DFT results

[HSE06] LaYO₂(O₂) in #8: theoretical Eg (direct) = 5.59 eV
[r2SCANh, of the electrons alone, at long wavelengths] Bi₂W₂O₉ in #60: double refraction = 0.109, index of refraction = 2.295
[r2SCAN+rVV10] OsSbTe in #14: mean atomic volume = 22.2 Å³ per atom
[linear response in r2SCAN] Ca₂Er₃Te₆ in #12: total EPC strength = 0.18
[r2SCAN+rVV10] ScHfSb in #129: bulk modulus K = 97 GPa
[revTPSS] SrPd4Al8 in I4/mmm: ρ = 5.68 g/cm³, electronic DOS g(EF) = 0.26 per eV per atom
[HSE06] EuIr₂P₂ in #154: theoretical Eg = 0.70 eV
[r²SCAN] TaRuB in #51: shear modulus G = 155 GPa, Young's modulus = 399 GPa
[r2SCAN+rVV10] Mg₂Al₂Se₃S₂ in #164, (0001) surface plane: E_surf = 0.12 J/m²
[r²SCAN] PbSnTeO₆ in #163: κph,a (300 K, r2SCAN BTE) = 4.76 W/(m·K), b-axis κl at T = 300 K obtained by solving the BTE with the r²SCAN functional = 4.76 W/(m·K), phonon thermal conductivity along the c axis at 300 K from r2SCAN Boltzmann transport calculations = 2.12 W/(m·K), mean free path above which phonons carry half of the heat at 300 K (Boltzmann transport, r²SCAN) = 10.9 nm, κL (avg., isotopically pure, 300 K, r2SCAN-BTE) = 3.92 W/(m·K), proportion of heat-carrying phonon scattering due to four-phonon interactions in an r2SCAN BTE calculation at 300 K = 11.8 %
[r²SCAN] MnP-type NiSi in #62: ρ = 6.06 g/cm³, E_hull (compound itself excluded from the hull) = -29 meV/atom, crystal binding energy relative to isolated atoms = 5.12 eV atom⁻¹, electronic DOS g(EF) = 0.25 per eV per atom [experimental value: density 5.93 g/cm³]
[r2SCAN+rVV10] MgSnN2 in Pna21, (010) surface: E_surf = 1.94 J/m²